Crystal, Space group, System, Functional, Remark, Result, observed
NaCl-type BaO, -, [001]–[110] shear strain: +3%, GLLB-SC, doubtful, electron effective mass 0.52 m_e, "unstrained BaO (phase not stated): electron mass 0.59 m_e (600 K, Hall mobility)"
C18H8N4Te2, C2/m, at 1 GPa, vdW-DF2, -, calculated band gap 0.00 eV, -
tetragonal TaMn2Ga, "P4/mmm, #123", -, RPA@PBEsol, doubtful: it includes the strain energy of another functional's geometry, formation energy -0.23 eV/atom, -
tetragonal La2Ir3NiP4, "P-4m2, #115", [110]–[001] shear strain: +1.2%, DFT (r2SCAN), doubtful: the cell's symmetry or starting geometry may have kept it from a lower structure, mean distance to the nearest neighbour 2.542 Å; shortest distance from P to its first shell of neighbours 2.360 Å; longest distance from P to its first shell of neighbours 2.463 Å, -
tetragonal AgGaTe2, "I-42d, #122", ε_biax = +0.5% in the (001) plane, DFT-LDA, doubtful: the gap is so narrow that the bands may be inverted, electron effective mass 0.03 m_e, -
tetragonal ordered Hf0.5Ti0.5S2, "I-4, #82", -, DFT (PBEsol), -, lowest optical phonon at the zone centre (negative if imaginary) 75.86 cm⁻¹; mean electronic relative permittivity 6.340; long-wavelength refractive index (mean over directions) 2.518; birefringence (extraordinary less ordinary index) 0.137, -
tetragonal Ir4Rh5Ni, "P4/mmm, #123", -, mBEEF, -, density of states within about 0.2 eV of the Fermi level 1.139 states/eV per atom, -
tetragonal LiAlSe2, "I-42d, #122", -, WC, doubtful: it includes the strain energy of another functional's geometry, formation energy -1.07 eV/atom, -